formula & symmetry & theory & remark & energy of mixing from SrTiO3 and BaTiO3 in the I4/mcm structure [meV/atom] \\
\hline
BST50 & Fm-3m & rev-vdW-DF2 & doubtful: the cell and its end members may not have kept one structure & 8.817 \\